Simulation summary

AlN(0001) with θ(F) = 3/4 ML, 1 ML being one per top Al, recoil ejection of AlF from the surface, kick along the outward normal to the group AlF as a whole, which has 3 Al-N bonds to the surface and whose Al lies 1.67 Å below the highest atom, 1.00 nm² cell at 0 K, one trajectory after a recoil of 13.59 eV | r²SCAN molecular dynamics | greatest force pulling the AlF back: 6.77 eV/Å | rise of the AlF at the greatest force: 1.12 Å | angle of its flight from the normal (as the AlF comes clear): 12 degrees | kinetic energy of its lateral motion (as the AlF comes clear): 0.05 eV | kinetic energy of its rotation and vibration (as the AlF comes clear): 0.03 eV | kinetic energy of the slab (as the AlF comes clear): 2.37 eV